{"formula": "gaseous SnH3(NH2)", "case": "name: amidotrihydridotin", "xc": "binary-encounter-Bethe (BEB) theory on Hartree-Fock orbitals with an ωB97M-V threshold", "remark": "not checked against measurements", "electron-impact ionisation rate coefficient for Maxwellian electrons at kT = 2 eV [m³/s]": 2.3e-16, "electron-impact ionisation rate coefficient for Maxwellian electrons at kT = 3 eV [m³/s]": 1.8e-15, "electron-impact ionisation rate coefficient for Maxwellian electrons at kT = 5 eV [m³/s]": 1.2e-14, "electron-impact ionisation rate coefficient for Maxwellian electrons at kT = 10 eV [m³/s]": 5.9e-14}
{"formula": "gaseous Si(CF3)3", "case": "name: tris(trifluoromethyl)silicon", "xc": "binary-encounter-Bethe (BEB) theory on Hartree-Fock orbitals with an ωB97M-V threshold", "remark": "not checked against measurements", "electron-impact ionisation rate coefficient for Maxwellian electrons at kT = 2 eV [m³/s]": 6.8e-17, "electron-impact ionisation rate coefficient for Maxwellian electrons at kT = 3 eV [m³/s]": 6.7e-16, "electron-impact ionisation rate coefficient for Maxwellian electrons at kT = 5 eV [m³/s]": 6.3e-15, "electron-impact ionisation rate coefficient for Maxwellian electrons at kT = 10 eV [m³/s]": 5.1e-14}
{"formula": "gaseous Nb(NtBu)Br2", "case": "name: dibromo(tert-butylimido)niobium", "xc": "binary-encounter-Bethe (BEB) theory on Hartree-Fock orbitals with an ωB97M-V threshold", "remark": "not checked against measurements; Hartree-Fock's electronic state may differ from DFT's", "electron-impact ionisation rate coefficient for Maxwellian electrons at kT = 2 eV [m³/s]": 8.1e-16, "electron-impact ionisation rate coefficient for Maxwellian electrons at kT = 3 eV [m³/s]": 5.9e-15, "electron-impact ionisation rate coefficient for Maxwellian electrons at kT = 5 eV [m³/s]": 3.6e-14, "electron-impact ionisation rate coefficient for Maxwellian electrons at kT = 10 eV [m³/s]": 1.8e-13}
{"formula": "gaseous Co(CO)3(NO)", "case": "name: tricarbonyl(nitrosyl)cobalt", "xc": "binary-encounter-Bethe (BEB) theory on Hartree-Fock orbitals with an ωB97M-V threshold", "remark": "not checked against measurements; its ionization threshold is unsure; Hartree-Fock's electronic state may differ from DFT's; spin-contaminated", "electron-impact ionisation rate coefficient for Maxwellian electrons at kT = 2 eV [m³/s]": 2.1e-16, "electron-impact ionisation rate coefficient for Maxwellian electrons at kT = 3 eV [m³/s]": 1.5e-15, "electron-impact ionisation rate coefficient for Maxwellian electrons at kT = 5 eV [m³/s]": 9.6e-15, "electron-impact ionisation rate coefficient for Maxwellian electrons at kT = 10 eV [m³/s]": 5.9e-14}
{"formula": "gaseous Mo(C4H6)(CO)", "case": "name: (butadiene)(carbonyl)molybdenum", "xc": "binary-encounter-Bethe (BEB) theory on Hartree-Fock orbitals with an ωB97M-V threshold", "remark": "not checked against measurements; Hartree-Fock's electronic state may differ from DFT's", "electron-impact ionisation rate coefficient for Maxwellian electrons at kT = 2 eV [m³/s]": 2e-15, "electron-impact ionisation rate coefficient for Maxwellian electrons at kT = 3 eV [m³/s]": 9.6e-15, "electron-impact ionisation rate coefficient for Maxwellian electrons at kT = 5 eV [m³/s]": 4.1e-14, "electron-impact ionisation rate coefficient for Maxwellian electrons at kT = 10 eV [m³/s]": 1.6e-13}
{"formula": "gaseous BMe2F", "case": "name: fluorodimethylborane", "xc": "binary-encounter-Bethe (BEB) theory on Hartree-Fock orbitals with an ωB97M-V threshold", "remark": "not checked against measurements", "electron-impact ionisation rate coefficient for Maxwellian electrons at kT = 2 eV [m³/s]": 7.3e-17, "electron-impact ionisation rate coefficient for Maxwellian electrons at kT = 3 eV [m³/s]": 8.3e-16, "electron-impact ionisation rate coefficient for Maxwellian electrons at kT = 5 eV [m³/s]": 7.1e-15, "electron-impact ionisation rate coefficient for Maxwellian electrons at kT = 10 eV [m³/s]": 4.6e-14}
{"formula": "gaseous BrF4", "case": "name: bromine tetrafluoride", "xc": "binary-encounter-Bethe (BEB) theory on Hartree-Fock orbitals with an ωB97M-V threshold", "remark": "not checked against measurements", "electron-impact ionisation rate coefficient for Maxwellian electrons at kT = 2 eV [m³/s]": 1.4e-17, "electron-impact ionisation rate coefficient for Maxwellian electrons at kT = 3 eV [m³/s]": 2.2e-16, "electron-impact ionisation rate coefficient for Maxwellian electrons at kT = 5 eV [m³/s]": 2.7e-15, "electron-impact ionisation rate coefficient for Maxwellian electrons at kT = 10 eV [m³/s]": 2.4e-14}
{"formula": "gaseous PMe", "case": "name: methylphosphorus", "xc": "binary-encounter-Bethe (BEB) theory on Hartree-Fock orbitals with an ωB97M-V threshold", "remark": "not checked against measurements", "electron-impact ionisation rate coefficient for Maxwellian electrons at kT = 2 eV [m³/s]": 4e-16, "electron-impact ionisation rate coefficient for Maxwellian electrons at kT = 3 eV [m³/s]": 2.5e-15, "electron-impact ionisation rate coefficient for Maxwellian electrons at kT = 5 eV [m³/s]": 1.3e-14, "electron-impact ionisation rate coefficient for Maxwellian electrons at kT = 10 eV [m³/s]": 5.8e-14}
{"formula": "gaseous SiI(NMe2)3", "case": "name: tris(dimethylamino)iodosilane", "xc": "binary-encounter-Bethe (BEB) theory on Hartree-Fock orbitals with an ωB97M-V threshold", "remark": "not checked against measurements", "electron-impact ionisation rate coefficient for Maxwellian electrons at kT = 2 eV [m³/s]": 1.6e-15, "electron-impact ionisation rate coefficient for Maxwellian electrons at kT = 3 eV [m³/s]": 9.8e-15, "electron-impact ionisation rate coefficient for Maxwellian electrons at kT = 5 eV [m³/s]": 5.1e-14, "electron-impact ionisation rate coefficient for Maxwellian electrons at kT = 10 eV [m³/s]": 2.4e-13}
{"formula": "gaseous InCl(OMe)", "case": "name: chloro(methoxo)indium", "xc": "binary-encounter-Bethe (BEB) theory on Hartree-Fock orbitals with an ωB97M-V threshold", "remark": "not checked against measurements", "electron-impact ionisation rate coefficient for Maxwellian electrons at kT = 2 eV [m³/s]": 2.9e-16, "electron-impact ionisation rate coefficient for Maxwellian electrons at kT = 3 eV [m³/s]": 2.3e-15, "electron-impact ionisation rate coefficient for Maxwellian electrons at kT = 5 eV [m³/s]": 1.5e-14, "electron-impact ionisation rate coefficient for Maxwellian electrons at kT = 10 eV [m³/s]": 7.6e-14}
{"formula": "gaseous InCl2(OH)", "case": "name: dichloro(hydroxo)indium", "xc": "binary-encounter-Bethe (BEB) theory on Hartree-Fock orbitals with an ωB97M-V threshold", "remark": "not checked against measurements", "electron-impact ionisation rate coefficient for Maxwellian electrons at kT = 2 eV [m³/s]": 1.5e-16, "electron-impact ionisation rate coefficient for Maxwellian electrons at kT = 3 eV [m³/s]": 1.6e-15, "electron-impact ionisation rate coefficient for Maxwellian electrons at kT = 5 eV [m³/s]": 1.3e-14, "electron-impact ionisation rate coefficient for Maxwellian electrons at kT = 10 eV [m³/s]": 7.1e-14}
{"formula": "gaseous ZrI4", "case": "name: zirconium tetraiodide", "xc": "binary-encounter-Bethe (BEB) theory on Hartree-Fock orbitals with an ωB97M-V threshold", "remark": "not checked against measurements; Hartree-Fock's electronic state may differ from DFT's", "electron-impact ionisation rate coefficient for Maxwellian electrons at kT = 2 eV [m³/s]": 1.2e-15, "electron-impact ionisation rate coefficient for Maxwellian electrons at kT = 3 eV [m³/s]": 8.7e-15, "electron-impact ionisation rate coefficient for Maxwellian electrons at kT = 5 eV [m³/s]": 5e-14, "electron-impact ionisation rate coefficient for Maxwellian electrons at kT = 10 eV [m³/s]": 2.2e-13}
{"formula": "gaseous Mo(NtBu)Me2", "case": "name: (tert-butylimido)dimethylmolybdenum", "xc": "binary-encounter-Bethe (BEB) theory on Hartree-Fock orbitals with an ωB97M-V threshold", "remark": "not checked against measurements; Hartree-Fock's electronic state may differ from DFT's", "electron-impact ionisation rate coefficient for Maxwellian electrons at kT = 2 eV [m³/s]": 6.5e-16, "electron-impact ionisation rate coefficient for Maxwellian electrons at kT = 3 eV [m³/s]": 4.8e-15, "electron-impact ionisation rate coefficient for Maxwellian electrons at kT = 5 eV [m³/s]": 3e-14, "electron-impact ionisation rate coefficient for Maxwellian electrons at kT = 10 eV [m³/s]": 1.6e-13}
{"formula": "gaseous ScCl3(OMe2)", "case": "name: trichloro(dimethyl ether)scandium", "xc": "binary-encounter-Bethe (BEB) theory on Hartree-Fock orbitals with an ωB97M-V threshold", "remark": "not checked against measurements; Hartree-Fock's electronic state may differ from DFT's", "electron-impact ionisation rate coefficient for Maxwellian electrons at kT = 2 eV [m³/s]": 2.9e-16, "electron-impact ionisation rate coefficient for Maxwellian electrons at kT = 3 eV [m³/s]": 2.9e-15, "electron-impact ionisation rate coefficient for Maxwellian electrons at kT = 5 eV [m³/s]": 2.2e-14, "electron-impact ionisation rate coefficient for Maxwellian electrons at kT = 10 eV [m³/s]": 1.2e-13}
{"formula": "gaseous AsO2H", "case": "name: hydridodioxoarsenic", "xc": "binary-encounter-Bethe (BEB) theory on Hartree-Fock orbitals with an ωB97M-V threshold", "remark": "not checked against measurements", "electron-impact ionisation rate coefficient for Maxwellian electrons at kT = 2 eV [m³/s]": 4.9e-17, "electron-impact ionisation rate coefficient for Maxwellian electrons at kT = 3 eV [m³/s]": 5.8e-16, "electron-impact ionisation rate coefficient for Maxwellian electrons at kT = 5 eV [m³/s]": 5.1e-15, "electron-impact ionisation rate coefficient for Maxwellian electrons at kT = 10 eV [m³/s]": 3.3e-14}
{"formula": "gaseous TiF(OH)3", "case": "name: fluorotrihydroxotitanium", "xc": "binary-encounter-Bethe (BEB) theory on Hartree-Fock orbitals with an ωB97M-V threshold", "remark": "not checked against measurements; Hartree-Fock's electronic state may differ from DFT's", "electron-impact ionisation rate coefficient for Maxwellian electrons at kT = 2 eV [m³/s]": 4.6e-17, "electron-impact ionisation rate coefficient for Maxwellian electrons at kT = 3 eV [m³/s]": 6.2e-16, "electron-impact ionisation rate coefficient for Maxwellian electrons at kT = 5 eV [m³/s]": 6e-15, "electron-impact ionisation rate coefficient for Maxwellian electrons at kT = 10 eV [m³/s]": 4.3e-14}
{"formula": "gaseous BCl(NH3)", "case": "name: amminechloroboron", "xc": "binary-encounter-Bethe (BEB) theory on Hartree-Fock orbitals with an ωB97M-V threshold", "remark": "not checked against measurements", "electron-impact ionisation rate coefficient for Maxwellian electrons at kT = 2 eV [m³/s]": 9.2e-16, "electron-impact ionisation rate coefficient for Maxwellian electrons at kT = 3 eV [m³/s]": 4.5e-15, "electron-impact ionisation rate coefficient for Maxwellian electrons at kT = 5 eV [m³/s]": 2e-14, "electron-impact ionisation rate coefficient for Maxwellian electrons at kT = 10 eV [m³/s]": 7.7e-14}
{"formula": "gaseous TaF2", "case": "name: tantalum difluoride", "xc": "binary-encounter-Bethe (BEB) theory on Hartree-Fock orbitals with an ωB97M-V threshold", "remark": "not checked against measurements; Hartree-Fock's electronic state may differ from DFT's; a ground state's spin is unsure", "electron-impact ionisation rate coefficient for Maxwellian electrons at kT = 2 eV [m³/s]": 3.5e-16, "electron-impact ionisation rate coefficient for Maxwellian electrons at kT = 3 eV [m³/s]": 2.1e-15, "electron-impact ionisation rate coefficient for Maxwellian electrons at kT = 5 eV [m³/s]": 1.1e-14, "electron-impact ionisation rate coefficient for Maxwellian electrons at kT = 10 eV [m³/s]": 4.7e-14}
{"formula": "gaseous SnH3I", "case": "name: trihydridoiodotin", "xc": "binary-encounter-Bethe (BEB) theory on Hartree-Fock orbitals with an ωB97M-V threshold", "remark": "not checked against measurements", "electron-impact ionisation rate coefficient for Maxwellian electrons at kT = 2 eV [m³/s]": 6.1e-16, "electron-impact ionisation rate coefficient for Maxwellian electrons at kT = 3 eV [m³/s]": 4.2e-15, "electron-impact ionisation rate coefficient for Maxwellian electrons at kT = 5 eV [m³/s]": 2.3e-14, "electron-impact ionisation rate coefficient for Maxwellian electrons at kT = 10 eV [m³/s]": 9.9e-14}
{"formula": "gaseous NbF4", "case": "name: niobium tetrafluoride", "xc": "binary-encounter-Bethe (BEB) theory on Hartree-Fock orbitals with an ωB97M-V threshold", "remark": "not checked against measurements; Hartree-Fock's electronic state may differ from DFT's", "electron-impact ionisation rate coefficient for Maxwellian electrons at kT = 2 eV [m³/s]": 7e-17, "electron-impact ionisation rate coefficient for Maxwellian electrons at kT = 3 eV [m³/s]": 5.3e-16, "electron-impact ionisation rate coefficient for Maxwellian electrons at kT = 5 eV [m³/s]": 4e-15, "electron-impact ionisation rate coefficient for Maxwellian electrons at kT = 10 eV [m³/s]": 2.9e-14}
{"formula": "gaseous ReF4", "case": "name: rhenium tetrafluoride", "xc": "binary-encounter-Bethe (BEB) theory on Hartree-Fock orbitals with an ωB97M-V threshold", "remark": "not checked against measurements; Hartree-Fock's electronic state may differ from DFT's", "electron-impact ionisation rate coefficient for Maxwellian electrons at kT = 2 eV [m³/s]": 3.8e-17, "electron-impact ionisation rate coefficient for Maxwellian electrons at kT = 3 eV [m³/s]": 4.2e-16, "electron-impact ionisation rate coefficient for Maxwellian electrons at kT = 5 eV [m³/s]": 4e-15, "electron-impact ionisation rate coefficient for Maxwellian electrons at kT = 10 eV [m³/s]": 3.1e-14}
{"formula": "gaseous TiCl3(OMe)", "case": "name: trichloro(methoxo)titanium", "xc": "binary-encounter-Bethe (BEB) theory on Hartree-Fock orbitals with an ωB97M-V threshold", "remark": "not checked against measurements; Hartree-Fock's electronic state may differ from DFT's", "electron-impact ionisation rate coefficient for Maxwellian electrons at kT = 2 eV [m³/s]": 1.8e-16, "electron-impact ionisation rate coefficient for Maxwellian electrons at kT = 3 eV [m³/s]": 2e-15, "electron-impact ionisation rate coefficient for Maxwellian electrons at kT = 5 eV [m³/s]": 1.7e-14, "electron-impact ionisation rate coefficient for Maxwellian electrons at kT = 10 eV [m³/s]": 9.9e-14}
{"formula": "gaseous MnBr(CO)", "case": "name: bromo(carbonyl)manganese", "xc": "binary-encounter-Bethe (BEB) theory on Hartree-Fock orbitals with an ωB97M-V threshold", "remark": "not checked against measurements; Hartree-Fock's electronic state may differ from DFT's", "electron-impact ionisation rate coefficient for Maxwellian electrons at kT = 2 eV [m³/s]": 4.1e-16, "electron-impact ionisation rate coefficient for Maxwellian electrons at kT = 3 eV [m³/s]": 2.7e-15, "electron-impact ionisation rate coefficient for Maxwellian electrons at kT = 5 eV [m³/s]": 1.5e-14, "electron-impact ionisation rate coefficient for Maxwellian electrons at kT = 10 eV [m³/s]": 7.2e-14}
{"formula": "gaseous GaMe(NMe2)2", "case": "name: bis(dimethylamido)(methyl)gallium", "xc": "binary-encounter-Bethe (BEB) theory on Hartree-Fock orbitals with an ωB97M-V threshold", "remark": "not checked against measurements", "electron-impact ionisation rate coefficient for Maxwellian electrons at kT = 2 eV [m³/s]": 7.5e-16, "electron-impact ionisation rate coefficient for Maxwellian electrons at kT = 3 eV [m³/s]": 4.8e-15, "electron-impact ionisation rate coefficient for Maxwellian electrons at kT = 5 eV [m³/s]": 2.8e-14, "electron-impact ionisation rate coefficient for Maxwellian electrons at kT = 10 eV [m³/s]": 1.4e-13}